2H-molybdenum(IV) telluride, two-dimensional crystal, 1 layer
functional: vdW-DF-cx
effective mass of electrons: 0.59 m_0

Cs2Pb2Cl3Br3 (space group Amm2)
functional: SCAN
effective mass of electrons: 0.26 m_0

trigonal Al2AsSb (space group P3m1, no. 156)
functional: PBEsol
remark: doubtful: the gap is so narrow that the bands may be inverted
effective mass of electrons: 0.10 m_0

tetragonal Ga4AlP5 (space group I-4, no. 82)
functional: r2SCAN
effective mass of electrons: 0.33 m_0

InAl2GaSb4 (space group Pmm2)
functional: PBE
effective mass of electrons: 0.02 m_0

monoclinic Pb3CdTe4 (space group C2/m, no. 12)
functional: PBEsol
remark: doubtful: the gap is so narrow that the bands may be inverted
effective mass of electrons: 0.15 m_0

cubic Ba4SeS3 (space group Pm-3m, no. 221)
functional: PBE
effective mass of electrons: 0.44 m_0

tetragonal Ba2SrCaTi4O12 (space group I4/mmm, no. 139)
functional: vdW-DF-cx
effective mass of electrons: 0.55 m_0